{"formula": "YPb", "sg": "I4₁/amd", "xc": "derived from the RPA on formation and cohesion (on PBEsol's orbitals)", "compound formation energy per lead atom in the random phase approximation [eV]": -1.27}